Computed values

Formula	Functional	Electron barrier from the lower sheet into the upper [eV]
PtTeSe/HfNCl vdW heterojunction	r2SCAN+rVV10 with HSE06 band edges	-0.444